Simulation summary

* amorphous InGaZnO4, Ga atom (bonded to 4 O; 3.97 Å from the defect) at interstitial H (charge +1; as a hydroxyl; nearest metals Zn at 2.5 Å, Ga at 2.5 Å, In at 2.6 Å, Zn at 2.6 Å and In at 2.9 Å): HSE06 on r²SCAN geometries (remark: such values missed their lab check; a learned potential made the glass; includes a lasting rearrangement of the glass) NQCC C_Q for Ga-71 -19.4 MHz